compound  case  method  remark  result
amorphous HfO2 with 6.7 OH per nm²  N atom (in C12H29N3Ta; bonded to C and Ta) of the adsorbed product of the step O-H* + Ta(NtBu)(NEt2)3 → O-Ta(NtBu)(NEt2)2* + HNEt2, coverage 0.84 per nm²  PBEsol ΔSCF on r2SCAN+rVV10 geometries  not checked against measurements; one small patch, and a learned potential made the glass; the product may have lower forms  core-level N 1s binding-energy shift (relative to N bonded to C and Ta in gaseous Ta(NtBu)(NEt2)3) -0.75 eV
dried amorphous SiO2, with strained, exposed Si and 1.4 free OH per nm²  N atom (bonded to 2 C and Si) of intact adsorbed SiH2(NEt2)2, coverage 0.69 per nm²  PBEsol ΔSCF on r2SCAN+rVV10 geometries  not checked against measurements; one small patch, and a learned potential made the glass; the surface is metastable, as it has a lower form; at best metastable, as a reacted form is lower  core-level N 1s binding-energy shift (relative to N bonded to 2 C and Si in gaseous SiH2(NEt2)2) 1.06 eV